Calculated properties

Calculations on the O-site N dopant in low-density a-InGaZnO4 (5.24 g/cc) (on O site, pre-defect bond distances to Ga/Zn/In = 1.83/1.98/2.05 Å) with HSE06 (remark: a learned potential made the glass; not checked against measurements, and a related check on crystals missed; a single hole may be bound too weakly; one site in one model) yield an effective correlation energy U of 0.99 eV.

Calculations on the decomposition of surface-bound CH3CHC(O)CHCHCHC to surface-bound CH3CHC(O)CCHCHC and hydrogen adatom on Ir(111) with rev-vdW-DF2 yield a r(C···H) of the scissile bond in the transition structure of 1.49 angstrom, a ν‡ (magnitude of the imaginary frequency, fixed slab) of 748 cm-1, a Q_ads^TS (Bader, net) of -0.65 e and a ZPE correction to the forward barrier of -0.16 eV.

With r2SCAN+rVV10, we obtain for the Cu(001)/Pca2_1-Hf0.5Zr0.5O2(001)/Cu(001) junction in short circuit (8 cation planes thick, ordered alloy, fcc Cu strained to fit the film, abrupt single-domain model, polarization counted from cubic fluorite, at the interface that the polarization points toward) (remark: not checked against measurements) a density of atomic contacts across the interface between film-side Hf and electrode-side Cu of 15.1 per nm², a smallest interatomic separation between film-side Hf and electrode-side Cu of 2.88 angstrom and an average Hf(film)–Cu(electrode) bond length of 3.03 angstrom.

With DD-PBE0, we obtain for N on O's site in amorphous In-Zn oxide (In:Zn = 2:1) (at an O site originally bonded to In at 2.09 Å, In at 2.09 Å, In at 2.12 Å) (remark: a learned potential made the glass; not checked against measurements, and a related check on crystals missed; one site in one model; includes a lasting rearrangement of the glass) a (+/-) charge transition level below the CBM of 0.23 eV and a (+/-) charge transition level above the VBM of 2.26 eV.

With r2SCAN, we obtain for an O atom (bonded to 2 In and 1 Zn at 1.94 to 2.13 Å) in amorphous InGaZnO_x (In/Ga/Zn molar ratio 3/1/2) (pristine, quenched model 7) (remark: such values missed their lab check; a learned potential made the glass) a ¹⁷O quadrupole coupling constant (C_Q) of -2.25 MHz and an EFG asymmetry parameter η of 0.46.

Calculations on a C atom (bonded to 2 F, and to 2 Si of the surface) of intact adsorbed CF2 on pristine p(2×2)-reconstructed Si(100) with buckled dimers (surface coverage 0.85 nm⁻²) with PBEsol ΔSCF on r2SCAN+rVV10 geometries (remark: not checked against measurements) yield a carbon 1s core-electron binding energy shift (ΔCEBE) from C bonded to 2 F in gaseous CF2 of -5.70 eV.

With vdW-DF2, we obtain for RuCpEt(CO)2 adsorbed on bare β-Mo2N(001) (non-dissociative adsorption, θ = 0.69 nm⁻²) (remark: partly dissociated, with a bond stretched by over 18%; the surface is metastable, as it has a lower form) a d_min(Ru_ads-Mo_surf) of 2.67 angstrom.

With r2SCAN ΔSCF, we obtain for a Hf atom (bonded to 7 O at 2.04 to 2.35 Å; 2.8 Å from the defect's centre; 3.5 Å into the amorphous HfO2 from the electrode's outer plane) at H on O's site (2.6 Å into the amorphous HfO2 from the electrode's outer plane) in a stack of amorphous HfO2 layer between (001)-oriented TiN electrodes with an additional 5.2 oxygen atoms per square nanometre (remark: atoms' shifts narrowly missed their lab check; one small model of the interface; the stack has a lower, rebuilt form; atoms move off their sites; a final state screened by an electron from the metal, up to 1 eV under the poorly screened one; the shift's zero is unsure by a few tenths of an eV; the frozen core made Hf's shifts 21% too large in test molecules) a Hf 4f core-level shift relative to the mean binding energy 3 to 5.5 Å from the metal in defect-free amorphous HfO2 of 0.51 eV.

Calculations on the decomposition of surface-bound HCHO to surface-bound HCO and hydrogen adatom on Ru(10-15) with harmonic transition-state theory on RPBE//rev-vdW-DF2 yield a 200 °C forward rate constant, log10(k/s⁻¹) of 11.4, a 300 °C forward rate constant, log10(k/s⁻¹) of 11.7, a 400 °C forward rate constant, log10(k/s⁻¹) of 11.9, a log₁₀(k_−1/s⁻¹), reverse step, per site with θ = 1 for each reacting adsorbate, T = 300 °C of 9.2 and a log10 of the reaction probability per incident gas molecule at 300 °C of 0.0.

With LAK + Landauer transport, we obtain for Al substituting for Sc at the Σ11 (113)[1-10] symmetric tilt grain boundary in L12 Al3Sc (0.9 solutes per nm² of boundary) (remark: the same calculation in r2SCAN missed its lab check on pure metals' clean boundaries; may not be converged) an added area-specific resistance vs. the undoped boundary of -0.19 fΩ m², a specific resistance (resistance × area) of 1.59 fΩ m², a mean electron reflection probability of 47.5 % and a ballistic Landauer conductance per unit area of 0.2996 ×10¹⁵ S/m².

Calculations on Bi on Al's site in InAl7N8 (Cm) (an ordered alloy, on the 2a site with 4 N neighbours at a mean 1.91 Å) with DD-RSH-CAM (remark: spin-orbit coupling matters here, and is left out; a charge may not be stable) yield a (0/-) charge transition level above the VBM of 4.91 eV, a (0/-) charge transition level below the CBM of 0.32 eV, a (-/2-) charge transition level above the VBM of 5.14 eV and a (-/2-) charge transition level below the CBM of 0.08 eV.

Calculations on SrAg (Pnma) (r2SCAN structure, axes b < c < a) with HSE06 yield an average Fermi velocity of 6.15 ×10⁵ m/s.

With HSE06, we obtain for interstitial O in amorphous In-Ga oxide (In:Ga = 3:1) (at a site where it rests at charge 0 as a peroxide ion, with O bonded to In at 2.09 Å, In at 2.23 Å, and O bonded to In at 2.20 Å, In at 2.22 Å) (remark: a learned potential made the glass; not checked against measurements, and a related check on crystals missed; a single hole may be bound too weakly; one site in one model) an effective correlation energy U of -0.82 eV.

With r2SCAN, we obtain for Ti on Hf's site next to interstitial N in monoclinic HfO2 (P21/c) (charge +1, C1 symmetry, local vibrational mode: the only one) (remark: its lab check passed, but had no case like this) a harmonic ¹⁴N → ¹⁵N isotope shift for the defect N atom of -15.9 cm-1 and a ¹⁶O → ¹⁸O isotope shift of the harmonic frequency for an O atom 1.43 Å from the defect N atom of -14.1 cm-1.

With r2SCAN+rVV10, we obtain for a Cl atom (in Cl3Hf; bonded to Hf, and to Zr of the surface) of the adsorbed product of the step O-H* + HfCl4 → O-HfCl3* + HCl on hydroxylated monoclinic ZrO2(-111), with 4.5 bridging OH per nm² (coverage 0.75 per nm²) (remark: the product may have lower forms) a Cl–Hf bond length of 2.63 angstrom, a d(Cl–Zr_surf) of 2.77 angstrom and a height above the topmost non-hydrogen atom of the adsorbate-free surface of 1.2 angstrom.

Calculations on Si–N bond cleavage by aqueous HF2⁻ in the silicon nitride cluster model Si(NH2)2F-NH2 (3 additional explicit water molecules, 1 M etchant, associative mechanism) with r2SCAN-D4/SMD//B3LYP-D4 (remark: this method missed its lab check; the change with temperature is unreliable; ωB97M-V's Si-N barriers are far below those from measured etch rates) yield a log10 of the per-bond transition state theory rate in s⁻¹ at 80 °C in 1 M etchant of 6.8.